Task: estimate the r²SCAN+rVV10 result for B1 PbSe(210) (PbSe termination above PbSe, from the bulk band edges).
Answer: electron affinity 3.96 eV
Experimentally, PbSe (Fm-3m) has an electron affinity of 4.2 eV.

Task: estimate the r²SCAN result for the (103) surface of Bi2O2Te (I4/mmm) (ending in O over Bi).
Answer: outer atoms move out from slab middle (O) -0.19 Å

Q: What does HSE give for an aluminum–titanium defect pair (Al_{Si}–Ti_{Si}) in 4H-SiC?
A: The binding energy (positive if they attract) (Fermi level at mid-gap) is 0.08 eV and the binding energy (positive if they attract) (Fermi level at the conduction band's bottom) is -0.05 eV.

Q: What does r²SCAN give for Pt3Ga(101) (I4/mcm) (Pt termination above PtGa)?
A: The work function is 5.15 eV.

Q: What does r²SCAN give for Ba10Cu5O17(010) (P-1) (half a layer of Cu termination above O, Ba and O)?
A: The surface energy is 0.86 J/m2.

Task: estimate the r²SCAN result for CaZrRuO6(0001) (P-31c) (half a layer of Ca termination above 3 O).
Answer: moment within spheres of topmost atoms (Ru) 0.85 μB

Task: estimate the r²SCAN result for PaN (Fm-3m).
Answer: formation energy -1.78 eV/atom

Task: estimate the r²SCAN with HSE06 band edges result for Ni on Ga's site in HgGa4P4Se (R3m) (site 3a at 0 0 0.59, in the growth that favours it most).
Answer: formation energy with Fermi level at valence band top (charge +1) 1.85 eV, formation energy with Fermi level at valence band top (charge 0) 1.78 eV, formation energy with Fermi level at valence band top (charge -1) 2.03 eV, formation energy with Fermi level at valence band top (charge -2) 3.11 eV and formation energy with Fermi level at valence band top (charge -3) 4.77 eV

Task: estimate the r²SCAN result for the (100) surface of Cs2Ca3(SO4)4 (P21/c) (ending in O over SO2, from the bulk band edges).
Answer: ionization energy 7.60 eV

Task: estimate the r²SCAN+rVV10 result for MgMnIn4Se8(01-12) (R3m) (In termination above In2Se2).
Answer: work function 4.96 eV

Q: What does r²SCAN with HSE06 band edges give for lanthanum on the barium site in Ba2Si (Pnma) (Wyckoff position 4c at (0.15, 0.25, 0.58)) (remark: further charges may be stable; Its formation energy is below zero at every Fermi level, so either the crystal takes up this defect in bulk, or a competing phase that would limit it isn't listed)?
A: The transition level above valence band (+1/0) is 0.30 eV and the transition level below conduction band (+1/0) is 0.00 eV.

Q: What does r²SCAN give for a neutral tellurium vacancy defect in frohbergite (FeTe2) (Te-rich)?
A: The formation energy is 2.56 eV.

Q: What does r²SCAN give for Pb2O3 (P2_1/c)?
A: The formation energy is -1.10 eV/atom.
In experiments on Pb2O3 (P21/c), the formation enthalpy is -491.7 kJ/mol (298 K).

Q: What does r²SCAN give for Mg6Se5S(111) (C2/m) (Mg2Se2 termination above Mg2SeS)?
A: The tensile surface stress averaged over directions is 0.7 N/m.

Q: What does r²SCAN give for the (211) surface of Ni2B (I4/mcm) (ending in B over Ni)?
A: The work function is 5.23 eV.

Q: What does r²SCAN+U give for SrV3O7(101) (Pmmn) (O (out of VO) termination above 2 O, Sr, V (out of VO) and 2 O)?
A: The filled surface states above valence top is 0.29 eV, the empty surface states below conduction bottom is 0.16 eV and the tensile surface stress averaged over directions is 0.4 N/m.

Q: What does HSE give for carbon on the oxygen site in H-type La2Si2O7 (P-1) (Wyck. 2i, x/a = 0.3, y/b = 0.9, z/c = 0.98) (remark: further charges may be stable)?
A: The transition level above valence band (+4/+3) is 2.81 eV, the transition level below conduction band (+4/+3) is 4.07 eV, the transition level above valence band (+3/+2) is 3.00 eV, the transition level below conduction band (+3/+2) is 3.88 eV, the transition level above valence band (+2/+1) is 3.06 eV and the transition level below conduction band (+2/+1) is 3.82 eV.

Task: estimate the r²SCAN result for the (100) surface of Ta4Fe4Si7 (I4/mmm) (ending in 3 Si over Ta).
Answer: tensile surface stress averaged over directions 2.1 N/m

Task: estimate the r²SCAN result for NiSnTe(011) (Pmn2_1) (half a layer of Te termination above Te and 2 Ni and, on the other side, half a layer of Te termination above Sn).
Answer: mean surface energy 0.70 J/m² and mean tensile surface stress averaged over directions 1.1 N/m

Task: estimate the r²SCAN with HSE06 band edges result for Ni on Hg's site in HgBeSe2 (Pna21) (remark: further charges may be stable).
Answer: unpaired electrons (charge +1) 3, unpaired electrons (charge 0) 2 and unpaired electrons (charge -1) 1

Q: What does r²SCAN+rVV10 with HSE06 band edges give for selenium on the bromine site in CuAlBr4 (P-42c) (remark: further charges may be stable)?
A: The emission width at 300 K (electron capture at charge 0) is 0.30 eV.

Q: What does HSE give for Zn2Sn2Sb3P(001) (C2) (half a layer of Sb termination above Zn, from the bulk band edges)?
A: The electron affinity is 3.79 eV.

Task: estimate the HSE result for Cs3(B12H12)Br(10-11) (R-3m) (half a layer of Cs2Br termination above H, from the bulk band edges).
Answer: electron affinity 0.10 eV

Task: estimate the r²SCAN+rVV10 with HSE06 band edges result for carbon on the oxygen site in LiTlHPO3 (C2) (Wyckoff position 4c at (0.14, 0.19, 0.27)).
Answer: zero phonon line (electron capture at charge 0) 2.86 eV, relaxation energy (electron capture at charge 0) 1.34 eV, mean phonon energy (electron capture at charge 0) 48 meV, classical barrier to nonradiative capture (electron capture at charge 0) 0.43 eV, emission peak if radiative (electron capture at charge 0) 1.52 eV and emission width at 300 K (electron capture at charge 0) 0.70 eV

Q: What does r²SCAN give for AgZn2GaO4(001) (I-42m) (half a layer of Zn termination above 2 O, from the bulk band edges)?
A: The electron affinity is 4.97 eV.

Q: What does r²SCAN+rVV10 give for AlTeSe4 (P2/m)?
A: The layer thickness between outermost nuclei is 3.19 Å, the layer spacing in the crystal is 6.21 Å and the shortest contact between layers is 3.50 Å.

Q: What does HSE give for a calcium–scandium defect pair (Ca_{Zr}–Sc_{Zr}) in m-ZrO2?
A: The net spin moment (charge -3) is 0 μB.

Task: estimate the r²SCAN+rVV10 with HSE06 band edges result for an antimony vacancy defect in InSbS3 (Pnma) (growth conditions most conducive to defect formation) (remark: further charges may be stable).
Answer: formation energy with Fermi level in mid gap 1.52 eV

Q: What does r²SCAN with HSE06 band edges give for germanium on the carbon site in Si2(CN2)N2 (Aea2) (host decomposition products as atomic reservoirs) (remark: further charges may be stable)?
A: The formation energy with Fermi level at valence band top (charge +1) is 2.93 eV, the formation energy with Fermi level at valence band top (charge 0) is 3.74 eV, the formation energy with Fermi level at valence band top (charge -1) is 6.53 eV and the formation energy with Fermi level at valence band top (charge -2) is 10.64 eV.

Task: estimate the r²SCAN result for Sc2GaGe(111) (Amm2) (Ge termination above Sc).
Answer: work function 4.10 eV

Q: What does r²SCAN give for Sr2Cu3O4Br2(103) (I4/mmm) (half a layer of Cu termination above O2Br)?
A: The surface energy is 0.66 J/m2.

Q: What does r²SCAN give for a neutral Sr vacancy in Sr3CuIrO6 (C2/c) (site 8f at 0.19 0.42 0.38, Sr-rich)?
A: The unrelaxed formation energy is 6.95 eV and the change of net moment is 0.0 μB.